| Crystal | Space group | Method | ΔH_f [eV/atom] |
|---|---|---|---|
| C₁₂H₂₁NO₃S | P2₁ | r2SCAN+rVV10 | -0.23 |
| TaCoGa | P-6m2 | r2SCAN | -0.20 |
| Ca3Ni2Ga3 | Cmcm | r2SCAN | -0.45 |
| Sr₅PbSe₆ | C2/m | r2SCAN+rVV10 | -2.10 |
| Mg2Pd6B | P4/mmm | r2SCAN | -0.53 |
| Rh₉PdPt₂ | P4/mmm | r2SCAN | 0.02 |
| ordered GeI₀.₅Br₁.₅ | C2/m | r2SCAN+rVV10 | -0.48 |
| LaCuNb₂O₇Cl | P4/mmm | r2SCAN+U | -2.75 |